Simulation summary

At the DFT-HSE06 level, PbSi$_{5}$Ge$_{6}$ (C2) shows a theoretical band gap of 0.93 eV.

According to DFT-r2SCAN, CrTaO3F2 (Cmcm) has a largest spin moment on one atom of 2.850 μB.